Simulation summary

We ran revTPSS on the (110) surface of La2STe2 (space group Cmc21, #36) (8.7 Å thick layer) and found that its ionization potential (IP) is 4.9 eV.
We ran GGA-PBEsol on Mn substituting for Ti in K2TiNbO6 (space group P4mm) (1 in 4) and found that its near-Fermi-level density of states (DOS, window half-width ≈ 0.4 eV) is 0.239 states/eV per atom, its spin polarization P close to the Fermi level is 15.85 %, its cell spin magnetic moment is 0.289 μ_B and its largest local spin magnetic moment μ_spin is 0.294 μ_B.